Re₈OsPt (#11)
functional: r²SCAN
net spin moment: 0.00 μB/atom

MoReOs6 (P-6m2)
functional: r²SCAN
net spin moment: 0.00 μB/atom

Sb₂Te₂I (#139)
functional: optB86b-vdW
net spin moment: 0.00 μB/atom

CrSiS₃ (#162)
functional: r2SCAN+rVV10
net spin moment: 0.00 μB/atom

Mn4Co8AlSi3 (Pm-3m)
functional: r²SCAN
net spin moment: 1.19 μB/atom

Tl₂SeO₃ (#147)
functional: r2SCAN+rVV10
net spin moment: 0.00 μB/atom

Ti₂Ir₄BeZn (#166)
functional: r²SCAN
net spin moment: 0.00 μB/atom

CaCo₆O₁₂ (#15)
functional: r2SCAN+U
net spin moment: 0.00 μB/atom

Zr₂Mo₃Ge₄ (#14)
functional: r²SCAN
net spin moment: 0.00 μB/atom

AgHg₂GaTe₄ (#7)
functional: r2SCAN+rVV10
net spin moment: 0.00 μB/atom

Tl₄Ge₇S₃ (#164)
functional: r2SCAN+rVV10
net spin moment: 0.00 μB/atom

MgNb₅Sb₂ (#115)
functional: r2SCAN+rVV10
net spin moment: 0.00 μB/atom